Simulation summary

Compound, System, Theory, Shortest bond from adsorbate N to surface In [Å], Largest change in N-N bond length on adsorption [Å]
N2 on hydroxylated bixbyite In2O3(111) with 3.4 bridging OH per nm², molecularly adsorbed at 0.56 per nm², r2SCAN+rVV10, 2.81, 0.000